Computed values

compound	system	method	remark	result
a-Si:H supercell of composition H12Si108 (hydrogen atomic fraction 10%)	reaction Si-Si + NH3 → Si-NH2 + H-Si of one molecule with one Si-Si bond, for a typical Si–Si bond of 2.37 Å, with 4 Si neighbors on the attacked atom and 4 on the leaving atom, whose other bonds make angles of 90°, 96° and 116° with this bond	transition-state theory on r2SCAN+rVV10	not checked against measurements; a learned potential made the glass; other bonds change too; some cells of the glass have a lower form; the highest of 2 saddles; no tunnelling or back reaction	log10 of the rate per bond in s⁻¹ (in equilibrium with the gas at 1 bar, 400 °C) -17.2; log10 of the rate per bond in s⁻¹ (in equilibrium with the gas at 1 bar, 900 °C) -8.0
Na2Si2O5 (amorphous)	reaction Na-O + H2O → Na-OH + H-O of one molecule with one Na-O bond, for cleavage of one typical Na–O bond of length 2.23 Å, Na center bound to 5 O, departing O bound to 1 Si and 3 Na, angles at O of 97°, 97° and 134° to the bond	transition-state theory on r2SCAN+rVV10	not checked against measurements; a learned potential made the glass; other bonds change too; may be several orders of magnitude too high; the search is unsure in glasses with a metal; the attacked bond doesn't fully break; no tunnelling or back reaction	log10 of the rate per bond in s⁻¹ (in equilibrium with the gas at 1 bar, 25 °C) -14.6
amorphous HfSiO4	reaction Hf-O + NH3 → Hf-NH2 + H-O of one molecule with one Hf-O bond, at one 1.97 Å bond picked for a low transition state and for a low product, with the attacked Hf bonded to 6 O, and the leaving O to 2 Hf at an angle of 107° to the bond	transition-state theory on r2SCAN+rVV10	not checked against measurements; a learned potential made the glass; other bonds change too; may be several orders of magnitude too high; the search is unsure in glasses with a metal; the attacked bond doesn't fully break; no tunnelling or back reaction	log10 of the rate per bond in s⁻¹ (in equilibrium with the gas at 1 bar, 25 °C) -15.3
ZrSiO4 (amorphous)	reaction Si-O + H2O → Si-OH + H-O of one molecule with one Si-O bond, local environment of one typical 1.58 Å bond: 4 O around the attacked Si, 1 Si and 1 Zr around the departing O, with a 140° bond angle at the latter	transition-state theory on r2SCAN+rVV10	not checked against measurements; a learned potential made the glass; other bonds change too; the search is unsure in glasses with a metal; the attacked bond doesn't fully break; no tunnelling or back reaction	log10 of the rate per bond in s⁻¹ (in equilibrium with the gas at 1 bar, 400 °C) -3.5; log10 of the rate per bond in s⁻¹ (in equilibrium with the gas at 1 bar, 900 °C) 0.1
ZrO2 (amorphous)	reaction Zr-O + H2O → Zr-OH + H-O of one molecule with one Zr-O bond, a single typical 2.05 Å bond between the attacked Zr (bound to 6 O) and the leaving O (bound to 3 Zr, angles to the bond 99° and 125°)	transition-state theory on r2SCAN+rVV10	not checked against measurements; a learned potential made the glass; other bonds change too; the search is unsure in glasses with a metal; the attacked bond doesn't fully break; no tunnelling or back reaction	log10 of the rate per bond in s⁻¹ (in equilibrium with the gas at 1 bar, 400 °C) -9.1; log10 of the rate per bond in s⁻¹ (in equilibrium with the gas at 1 bar, 900 °C) -3.3
SrTiO3 (amorphous)	reaction Ti-O + H2O → Ti-OH + H-O of one molecule with one Ti-O bond, single site picked for low TS energy, d(Ti–O) = 1.76 Å, attacked Ti coordination 5 O, leaving O coordination 1 Ti + 2 Sr, angles to the bond at that O = 96°, 141°	transition-state theory on r2SCAN+rVV10	not checked against measurements; a learned potential made the glass; other bonds change too; the search is unsure in glasses with a metal; the attacked bond doesn't fully break; no tunnelling or back reaction	log10 of the rate per bond in s⁻¹ (in equilibrium with the gas at 1 bar, 400 °C) 8.3; log10 of the rate per bond in s⁻¹ (in equilibrium with the gas at 1 bar, 900 °C) 6.7
HfAl2O5 (amorphous)	reaction Al-O + NH3 → Al-NH2 + H-O of one molecule with one Al-O bond, at one 1.83 Å bond picked for a low transition state and for a low product, with the attacked Al bonded to 4 O, and the leaving O to 2 Al and 1 Hf at angles of 109° and 132° to the bond	transition-state theory on r2SCAN+rVV10	not checked against measurements; a learned potential made the glass; other bonds change too; may be several orders of magnitude too high; the search is unsure in glasses with a metal; no tunnelling or back reaction	log10 of the rate per bond in s⁻¹ (in equilibrium with the gas at 1 bar, 25 °C) -17.2
InGaZnO4 (amorphous)	reaction Zn-O + H2O → Zn-OH + H-O of one molecule with one Zn-O bond, attack on Zn with 4 O ligands, at one bond of length 1.97 Å selected for a low TS, leaving O attached to 2 Zn and 2 In at 84°, 113° and 166° relative to the bond	transition-state theory on r2SCAN+rVV10	not checked against measurements; a learned potential made the glass; other bonds change too; may be several orders of magnitude too high; the search is unsure in glasses with a metal; the attacked bond doesn't fully break; no tunnelling or back reaction	log10 of the rate per bond in s⁻¹ (in equilibrium with the gas at 1 bar, 25 °C) 6.8
x = 1.75 composition of a-SiOₓ modeled by Si40O70	reaction Si-O + NH3 → Si-NH2 + H-O of one molecule with one Si-O bond, for cleavage of one representative 1.63 Å bond between the attacked Si, bound to 3 O and 1 Si, and the leaving O, bridging 2 Si at 147°	transition-state theory on r2SCAN+rVV10	not checked against measurements; the glass is a bond-switching model; other bonds change too; may be several orders of magnitude too high; the attacked bond doesn't fully break; no tunnelling or back reaction	log10 of the rate per bond in s⁻¹ (in equilibrium with the gas at 1 bar, 25 °C) -27.5
MgSiO3 (amorphous)	reaction Si-O + NH3 → Si-NH2 + H-O of one molecule with one Si-O bond, attack on Si in one SiO4 unit, breaking a representative 1.62 Å bond to O with 1 Si and 3 Mg neighbors at 80°, 128° and 139° to that bond	transition-state theory on r2SCAN+rVV10	not checked against measurements; a learned potential made the glass; other bonds change too; may be several orders of magnitude too high; the search is unsure in glasses with a metal; the highest of 3 saddles; counted from a lower form of the glass; no tunnelling or back reaction	log10 of the rate per bond in s⁻¹ (in equilibrium with the gas at 1 bar, 25 °C) -39.7
amorphous MgAl2O4	reaction Al-O + H2O → Al-OH + H-O of one molecule with one Al-O bond, at one 1.91 Å bond picked as typical, with the attacked Al bonded to 6 O, and the leaving O to 3 Al and 1 Mg at angles of 91°, 95° and 166° to the bond	transition-state theory on r2SCAN+rVV10	not checked against measurements; a learned potential made the glass; other bonds change too; may be several orders of magnitude too high; the search is unsure in glasses with a metal; no tunnelling or back reaction	log10 of the rate per bond in s⁻¹ (in equilibrium with the gas at 1 bar, 25 °C) -31.9
SiO2 (amorphous, Si:OH = 6:1, model formula Si36O75H6)	reaction Si-O + HCl → Si-Cl + H-O of one molecule with one Si-O bond, single typical site: bond length 1.64 Å, Si under attack with 4 O neighbors, departing O with 2 Si neighbors and a bond angle of 132°	transition-state theory on r2SCAN+rVV10	not checked against measurements; the glass is a bond-switching model; may be several orders of magnitude too high; the highest of 2 saddles; includes a lasting rearrangement of the glass; no tunnelling or back reaction	log10 of the rate per bond in s⁻¹ (in equilibrium with the gas at 1 bar, 25 °C) -22.5
Hf2Si2O5N2 (amorphous)	reaction Si-O + H2O → Si-OH + H-O of one molecule with one Si-O bond, attack at Si bearing 3 O and 1 N, leaving O 2-fold coordinated by Si with a 132° bond angle, one 1.62 Å bond chosen for low TS and product energies	transition-state theory on r2SCAN+rVV10	not checked against measurements; a learned potential made the glass; other bonds change too; may be several orders of magnitude too high; the search is unsure in glasses with a metal; rough, as the saddle's unstable mode wasn't resolved; includes a lasting rearrangement of the glass; no tunnelling or back reaction	log10 of the rate per bond in s⁻¹ (in equilibrium with the gas at 1 bar, 25 °C) -15.4
amorphous Zn2SiO4	reaction Si-O + H2O → Si-OH + H-O of one molecule with one Si-O bond, at one 1.6 Å bond picked for a low transition state, with the attacked Si bonded to 4 O, and the leaving O to 1 Si and 1 Zn at an angle of 109° to the bond	transition-state theory on r2SCAN+rVV10	not checked against measurements; a learned potential made the glass; other bonds change too; the search is unsure in glasses with a metal; the highest of 2 saddles; no tunnelling or back reaction	log10 of the rate per bond in s⁻¹ (in equilibrium with the gas at 1 bar, 400 °C) 6.4; log10 of the rate per bond in s⁻¹ (in equilibrium with the gas at 1 bar, 900 °C) 5.8